Calculated properties

| Compound | System | Method | Total net spin on carbon atoms [electrons] | Total net spin on iron atoms [electrons] | Total net spin on silicon atoms [electrons] |
|---|---|---|---|---|---|
| 4H-carborundum | iron interstitial defect, 4H, q = 0, S = 1, approx. C3v | PBEsol on HSE06 geometries | 0.56 | 1.30 | 0.14 |